Simulation summary

Formula; Space group; System; Method; Calculated band-gap energy [eV]
Sc2PdCu; P4/mmm; on the lattice of Sc2PdAg; vdW-DF-cx; 0.00
SrSnHgO2Cl2; Cm; -; HSE06; 3.31